A surface Hf atom (bonded to 6 O and H; 1.6 Å below the adsorbate-free surface's top heavy atom) beside reacted SiH3Cl (split into SiH3 (on Hf and O) and Cl (on Hf)) on hydroxylated monoclinic HfO2 (-111) facet with 2.3 terminal OH and 2.3 μ-OH groups per nm² (coverage = 0.76/nm2) was studied in HSE06 ΔSCF on r2SCAN+rVV10 geometries (remark: its lab check passed, but had no case like this; other products may be lower; less sure for a transition metal in a compound), where its Hf 4f7/2 core-level shift with respect to the substrate line equals 0.20 eV.